Calculated properties

| Crystal | Symmetry | System | Functional | E_form [eV] |
|---|---|---|---|---|
| Al4 Ca2 Pd3 Pt1 | P-4m2 | neutral Pt monovacancy, 40-atom cell, from the pure elements | DFT (PBEsol) | 1.97 |